{"compound": "a-InGaZnO₄ (low density, 4.75 g/cc)", "system": "O atom (bonded to 1 In and 2 Ga at 1.82 to 2.26 Å), defect-free, quenched sample 6", "method": "LAK on r2SCAN geometries", "remark": "such values missed their lab check; a learned potential made the glass", "quadrupole coupling C_Q of ¹⁷O [MHz]": 5.10}